crystal & symmetry & case & functional & remark & result \\
\hline
RhTe$_6$Cl$_3$ & R$\bar{3}$c, #167 & Br$_{\mathrm{Cl}}$ center, 1 in 12 & r2SCAN+D3(BJ) & - & calculated largest E$_g$ near the Fermi energy 1.319 eV; calculated highest occupied to lowest unoccupied eigenvalue gap 1.319 eV \\
pyrite-type PbO$_2$ & - & Ag$_{\mathrm{Pb}}$ center, 1 in 8 & r2SCANh & doubtful: the moment doesn't fit the electron count, so bands are partly filled on this k-mesh & calculated highest occupied to lowest unoccupied eigenvalue gap 0.000 eV; total spin magnetic moment of the cell 0.750 μ_B; maximum spin magnetic moment on a single atom 0.307 μ_B \\
Ni6Ge2Si & P-62m & (10-10) surface, 22.2 Å film & GGA-PBEsol & - & density of states N(E) averaged over approximately E$_F$ ± 0.2 eV 0.440 states/eV per atom \\
Lu$_2$TiO$_5$ & Cmcm, #63 & (001) surface, 15.4 Å film & HSE03 & - & valence band maximum below the vacuum level 5.2 eV \\
MgCd$_2$Zn$_3$Te$_6$ & Pm, #6 & Vac$_{\mathrm{Te}}^{0}$ center (site 4 of 6), 24-atom cell, from the pure elements & r2SCAN meta-GGA & - & defect formation energy 2.8 eV \\
MnPt$_7$Ge$_2$ & I4/mmm, #139 & (100) surface, 7.9 Å film & GGA-PBEsol & - & density of states N(E) averaged over approximately E$_F$ ± 0.2 eV 0.557 states/eV per atom; electron spin polarization in an energy window around E$_F$ 14.63 %; maximum spin magnetic moment on a single atom 3.830 μ_B \\
LaAg3Al & I4mm & Sn substituting for Al, 1 in 5 & HSE06 hybrid DFT & - & substitution energy -0.6 eV \\
MgSn5Te6 & C2/m & - & rSCAN & doubtful: it includes the strain energy of another functional's geometry & formation energy per atom -0.4 eV per atom \\
Mn2SnS6 & C2/m & sheet, 2 layers & r2SCAN+rVV10 & - & electron affinity χ 5.6 eV \\
ZrSnSe4 & Cmc21 & - & r2SCAN+D3(BJ) & - & hole eff. mass (directional harmonic avg.) 0.474 m_e \\
NaCl-type NaH & - & (001) surface, 11.9 Å film & GGA-PBEsol & - & surface energy 0.2 J/m2 \\
Ta$_5$GaB$_2$ & Fmmm, #69 & Ga$_{\mathrm{Ta}}^{0}$ center (14-fold site), 32-atom cell & r2SCAN meta-GGA & - & mean outward relaxation of the nearest neighbours around the defect 0.026 Å; maximum host-atom displacement 0.105 Å \\
PtCu4 & I4/mmm & (110) surface, 7.7 Å film & r2SCAN+SOC & - & density of states N(E) averaged over approximately E$_F$ ± 0.2 eV 0.378 states/eV per atom \\
Rb2CdCl2Br2 & I4/mmm & - & r2SCAN meta-GGA & - & cell volume per atom 33 Å3/atom \\
TaWReS$_6$ & - & sheet & r2SCAN+rVV10 & - & electron affinity χ 4.5 eV \\
RuTlOCl$_4$ & - & Vac$_{\mathrm{Cl}}^{0}$ center in a sheet, 28-atom cell, from the pure elements & DFT-LDA & doubtful: it includes the strain energy of another functional's geometry & defect formation energy 2.0 eV \\
La3Au2Si4 & C2/m & (010) surface, 8.5 Å film & HSE06 hybrid DFT & - & calculated E$_{gap}$ 0.0 eV \\
UCoGe & Pnma & (010) surface, 4.3 Å film & GGA-PBEsol & - & surface energy 1.5 J/m2 \\
LaPt$_2$Ag$_3$ & P6/mmm, #191 & Ag$_{\mathrm{Pt}}^{0}$ center, 36-atom cell & GGA-PBEsol & - & density of states N(E) averaged over approximately E$_F$ ± 0.4 eV 0.365 states/eV per atom \\
Ga2Sn2Bi & P4/mbm & (100) surface, 8.6 Å film & r2SCAN meta-GGA & - & density of states N(E) averaged over approximately E$_F$ ± 0.2 eV 0.424 states/eV per atom \\
GeI$_2$ & R$\bar{3}$m, #166 & - & DFT-LDA & - & hole eff. mass (directional harmonic avg.) 1.729 m_e \\
Y3Ir2RhZn3 & P-62m & - & HSE06 hybrid DFT & doubtful: it includes the strain energy of another functional's geometry & formation energy per atom -0.8 eV per atom \\
Mg$_6$Ag$_5$Sn & C2/m, #12 & Vac$_{\mathrm{Mg}}^{0}$ center (14-fold site), 24-atom cell & GGA-PBEsol & - & density of states N(E) averaged over approximately E$_F$ ± 0.4 eV 0.310 states/eV per atom \\
Ti$_2$S$_3$ & R$\bar{3}$, #148 & Sn$_{\mathrm{Ti}}$ center (site 2 of 3), 1 in 12 & r2SCAN+rVV10 & - & density of states N(E) averaged over approximately E$_F$ ± 0.4 eV 0.567 states/eV per atom \\